Simulation summary

Formula, Symmetry, Functional, Result
Nb13In2, P-1, r2SCAN, elastic modulus c45 -1.2 GPa; elastic modulus c46 -3.2 GPa; elastic modulus c56 -4.7 GPa
MnVSe4, C2/m, r2SCAN+rVV10, elastic modulus c46 -11.8 GPa
CuInAl, P4/nmm, r2SCAN, elastic modulus c11 153 GPa; elastic modulus c12 47.2 GPa; elastic modulus c13 59.8 GPa; elastic modulus c33 142 GPa; elastic modulus c44 51.8 GPa; elastic modulus c66 42.8 GPa
Pb2Mn3(HPO4)2(PO4)2, P21/c, r2SCAN+U, elastic modulus c44 38.4 GPa; elastic modulus c55 42.4 GPa; elastic modulus c66 25.5 GPa; elastic modulus c15 -5.6 GPa; elastic modulus c25 -17.4 GPa; elastic modulus c35 10.1 GPa